## Pb2Na3Cl7 [Cm]
DFT-PBEsol results
εs: 15.5

## I2O5 [Pbcn]
r2SCAN+D4 results
εs: 16.9